DFT results

DFT (PBE) gives Zr2WO7 [P-1] a volumetric mass density of 6.17 g/cm³, an E_hull (compound itself excluded from the hull) of 48 meV/atom and an E_coh per atom of 7.14 eV/atom.
G0W0 with the Bethe-Salpeter equation (from r²SCAN) gives triclinic CaBeSiO4 [P-1, triclinic] a theoretical optical gap E_opt from G_0W_0 plus the Bethe-Salpeter equation of 7.99 eV, a lowest direct exciton energy (G0W0+BSE) of 8.03 eV and a theoretical exciton binding energy Eb accounted for in the optical band gap of 0.69 eV.